Calculated properties

1. HCHO adsorbed on Ru(0001) precovered with 9.8 CO per nm², 1.02 nm² cell: RPBE//rev-vdW-DF2 (remark: the same calculation in rev-vdW-DF2 missed its lab check on clean surfaces) E_ads (negative if bound) -0.10 eV, E_ads − E_ads(clean surface), positive if weaker 0.48 eV
2. InGaZnO4 in P2/m, Li on Zn's site next to interstitial F, Ga and Zn ordered in rows, charge -1, spin 1/2, about C1 symmetry, nucleus: In with 6 O at 2.14 to 2.23 Å, 5.04 Å from the atom with the most spin: DD-PBE0 on HSE06 geometries (remark: the isotropic part lacks core polarization) Fermi contact hyperfine parameter a of ¹¹⁵In -3.76 MHz, b(¹¹⁵In) (A∥ = a + 2b) 0.17 MHz
3. HfO2 in Pca21, Ta on Hf's site next to interstitial H, charge 0, C1 symmetry, local vibrational mode: the highest of 3, mainly a stretch of Ta-H: DFT-r2SCAN vibrational frequency in the harmonic approximation 1839 1/cm, harmonic wavenumber with deuterium substituted for the hydrogen atom of the defect 1308 1/cm
4. α-cristobalite SiO2(101) with 4.9 single silanols per nm², band of the scissor of OH2 bonded to Mg (one mode per cell) at the reacting site before the step Mg-O-H* + HfCl4 → Mg-O-HfCl3* + HCl (earlier: MgCp2 binds at O-H and loses Cp as CpH, then H2O replaces the grafted group's Cp with OH, releasing CpH), 1.6 nm² cell: rev-vdW-DF2 (remark: not checked against measurements; other bonds also changed, which the equation doesn't show) IR intensity per cell with the field normal to the surface 13 km/mol
5. monoclinic gallium oxide, Si_Ga-Ca_Ga, charge +1, spin 1/2, on the Ga site with 4 O at a mean 1.84 Å and the Ga site with 6 O at a mean 2.00 Å, about C1 symmetry, nucleus: O with 3 Ga at 1.86 to 1.97 Å, 2.71 Å from the atom with the most spin: r2SCAN on HSE06 geometries (remark: in a test radical the isotropic part was over 25% off the all-electron value) a_iso(¹⁷O) -12.5 MHz, ¹⁷O dipolar hyperfine coupling T (A∥ = a_iso + 2T) -12.0 MHz
6. 5-atom Mg cluster on β-Si₃N₄(101̄0) with 4.5 NH₂ and 4.5 NH per nm², lowest form found, unreacted with the surface: DFT-PBEsol (remark: the same calculation in r2SCAN+rVV10 missed its lab check; may include a change of the surface itself) single-atom removal energy, referenced to an isolated adatom on the surface 0.63 eV
7. W(110) (clean surface), ordered monolayer of the carboxylic acid C7H5F9O2 (R-COOH → RCOO* + ½ H2, R = 1H,1H,2H,2H-perfluorohexyl), 2.83 molecules per nm², 1 per cell: r2SCAN+rVV10 on rev-vdW-DF2 geometries (remark: not checked against measurements) bare-surface work function Φ_0 5.03 eV
8. pristine α-Al₂O₃(0001), surface Al atom (bonded to 3 O, and to Cl of the adsorbate; 0.4 Å above the adsorbate-free surface's top heavy atom; Al-O 1.69 to 1.84 Å, Al-adsorbate Cl 2.28 Å; one of 2 alike) beside the adsorbed product of the step SiCl3* → SiCl2* + Cl* (earlier: Si2Cl6 dissociates at its bond to SiCl3; SiCl3 = trichlorosilyl), coverage 0.73 per nm²: r2SCAN ΔSCF on r2SCAN+rVV10 geometries (remark: its lab check passed, but had no case like this; its calibration, in a metal, may not carry over; the product may have lower forms) binding energy E_b of the aluminum 2p3/2 level with respect to the vacuum level of the surface without adsorbates (calibrated to one measured line) 79.55 eV
9. the second transition state in the aqueous oxidation of the Si-H bond of Si(OSiH3)(SiH3)2-H (a cluster model of silicon's native oxide) by H2O2 with HCl, 3 further explicit waters, etchant at 1 mol/L, its parts already together, multistep oxidation; at this point: H-O forms, Si-H breaks, O-O breaks and H transfer: B3LYP-D4/C-PCM Si–H_LG distance (LG: leaving group) 1.579 Å, imag. freq. (abs. value) 523 1/cm
10. the aqueous cleavage of the Si-B bond of SiH2(OH)-BH3⁻ (a cluster model of boron-doped silicon) by HF with H3O⁺, 3 further explicit waters, etchant at 1 mol/L, its parts already together, direct path with no adduct: LC-ωPBE-D3(BJ)/SMD//B3LYP-D4 (remark: this method missed its lab check) Gibbs free energy barrier at 25 °C (largest rise from the reactants or any preceding minimum) 64.2 kJ/mol, decadic logarithm of the Eyring–Polanyi rate per bond in s⁻¹ at 25 °C with the pre-formed etchant complex at 1 mol dm⁻³ 1.5
11. Rh_i in amorphous Zn₂SiO₄, mean over cells' lowest sites: PBEsol on r2SCAN geometries (remark: not checked against measurements; a learned potential made the glass) ε(+1/+3) − E_v 0.90 eV, ε(-1/+1) − E_v 2.13 eV
12. non-crystalline In-Ga oxide of metal composition In:Ga = 2:1, In atom (with a share of the trapped electrons; neighbours O at 2.12, 2.21, 2.26, 2.31 and 2.48 Å; nearest metal Ga at 2.77 Å; 2.0 Å from the defect) at an O vacancy (charge 0; the missing O was bonded to 2 In and 1 Ga; nearest metals Ga at 1.6 Å, In at 2.0 Å, In at 2.6 Å, In at 3.1 Å and In at 3.4 Å): HSE06 on r2SCAN geometries (remark: such values missed their lab check, which had only other elements; a learned potential made the glass; the sign means little, as η is near 1) C_Q(¹¹⁵In) -66 MHz, asymmetry parameter of the nuclear quadrupole interaction 0.94
13. gas-phase reaction GaMe2(Me-amd) → GaMe2 + Me-amd, Me-amd: N,N'-dimethylacetamidinato: a collision-limit estimate on ωB97M-V//PBE0-D3(BJ) (remark: not checked against measurements) upper-bound log10 k(p→∞) at 300 °C, with k in s⁻¹ -16.6
14. otherwise clean (001) surface of GaAs in the β2(2×4) structure, reaction SH* → S* + H* (decomposition of an adsorbed fragment; the group's H moves to a surface As atom that is three or more bonds from its site, and its S atom bonds to a surface Ga atom that is two bonds from its site) at a threefold atom at the trench's edge and the dimer atom that it bears (Ga-SH and As-H), 2.55 nm² cell: r2SCAN+rVV10 (remark: not checked against measurements) reaction energy 0.70 eV
15. Ta(NH3)Cp(CO)4 adsorbed on N-terminated ε-TaN(10-11): rev-vdW-DF2 Bader charge on the adsorbate (net) -3.12 e, ΔΦ_ads at an area of 1.96 nm² per adsorbate 0.24 eV, top harmonic vibrational frequency of the adsorbed species 3450 1/cm
16. cubic scandium oxide in Ia3̄, V_Sc-N_O, charge +4, C1 symmetry, further mode above the host's phonon bands: the only one, largest on an O with 4 Sc as neighbours: DFT-r2SCAN vibrational frequency in the harmonic approximation 732 1/cm